At the DFT (PBEsol) level, Co2Fe3Pt(1 0 0) (space group #10) (d_slab = 6.3 Å) shows a density of states within about 0.2 eV of the Fermi energy of 0.715 states/eV per atom, an electron spin polarization in an energy window around E_F of -60.27 % and a maximum local spin moment of 2.893 μ_B.
At the DFT (PBE) level, a Bi-on-Se substitution in ordered SnS1.5Se0.5 (space group #166) (substituted fraction x = 1/4) (remark: doubtful) shows a net spin magnetic moment per cell of 0.009 μ_B and a maximum local spin moment of 0.002 μ_B.
At the PET-MAD-S 1.6 (machine-learned potential) level, a neutral Al vacancy (next to 4 Ag and 8 Al) in Ag3Al4 (space group I4/mmm) (35-atom cell, Ag-rich) shows an energy of formation of 0.71 eV.
At the MACE-MPA-0 (machine-learned potential) level, the neutral O interstitial in cotunnite-type CaF2 (calcium-rich, 24 atoms/cell) shows an energy of formation of 2.65 eV.
At the DFT (PBEsol) level, a Mg-on-Al substitution (site 1 of 3) in ordered Ga0.5Al0.5Sb (space group #156) (substituted fraction x = 1/12) shows a calculated widest band gap in the vicinity of the Fermi level of 0.309 eV and a calculated HOMO-LUMO energy gap ΔE_HL of 0.000 eV.
According to DFT (PBEsol), MnSe (space group #225) (remark: not the ground state) has a magnetic moment of 2.16 μB per atom.
At the HSE06 hybrid DFT level, MgVAsO6 (space group Cm) (remark: doubtful: it includes the strain energy of another functional's geometry) shows an energy relative to the composition-weighted average of MgV2O6 and MgAs2O6 in their C2/m forms of -21.32 meV/atom.
At the rev-vdW-DF2 level, an As-on-Te substitution in MoSeTe (space group #187) (substituted fraction x = 1/8) shows an energy of substitution of 0.56 eV.
At the DFT (PBEsol) level, Cl substituting for C in WC (space group Immm) (under -1.5% of biaxial strain in the (110) plane, 1 in 16) shows a density of states within about 0.4 eV of the Fermi energy of 0.511 states/eV per atom.
According to WC, Na4S4Sn(0 0 1) (space group #114) (d_slab = 7.0 Å) (remark: doubtful: it includes the strain energy of another functional's geometry) has a surface energy γ of 0.40 J m-2.
Experimentally, La (Fm-3m) has a = 5.307 Å (β, fcc, 298 K) and a density of 6.166 g/cm³ (fcc). According to DFT (PBEsol), face-centered cubic La has an a-axis lattice constant of 5.146 Å, a density ρ of 6.772 g cm⁻³, a mean nearest-neighbour distance of 3.638 Å and a shortest interatomic distance of 3.638 Å.
According to DFT (PBEsol), a neutral vacant Mg site (8-fold site) in AuLi2Mg3 (space group #164) (simulation box of 36 atoms) has a density of states within about 0.4 eV of the Fermi energy of 0.371 states/eV per atom.
According to DFT (PBE), an Y-on-Sc substitution (site 1 of 2) in GaIn3N6Sc2 (space group #99) (substituted fraction x = 1/8) has an a-axis lattice constant of 3.260 Å, a lattice constant c of 13.76 Å, a mean dopant-site bond length (CN = 6) of 2.383 Å and a relative change in volume per atom of 1.249 %.
At the DFT (PBE) level, a B-on-N substitution (site 2 of 2) in delta-MoN (space group #186) (substituted fraction x = 1/16) shows a density of states within about 0.4 eV of the Fermi energy of 0.461 states/eV per atom.
According to r2SCAN meta-GGA, a Li-on-Zn substitution in AlO4ScZn (space group #160) (at a (0001) biaxial strain of -3% (ordered structure's axes), site fraction 1/4) (remark: doubtful) has a net spin magnetic moment per cell of 1 μ_B and a maximum local spin moment of 0.167 μ_B.
At the RPBE level, Sn3Y (space group #221) (remark: doubtful) shows a density of states within about 0.2 eV of the Fermi energy of 0.464 states/eV per atom.